Calculated properties

3C-silicon carbide (F-43m), P interstitial (P_{i}), defects of charge +1 at 1 × 10²⁰ cm⁻³, no scattering by free electrons or holes
functional: HSE06 (partly with r2SCAN force constants) + T-matrix and Boltzmann transport
remark: the same calculation in r2SCAN missed its lab check on dopants that give free carriers; the defect's scattering is probably a little low; may not be converged in the phonon mesh; from a small supercell, whose images affect the defect strongly
relative lowering of the 300 K lattice thermal conductivity: 65 %
1/κ_defective − 1/κ_pristine at 300 K: 3.4 m K/kW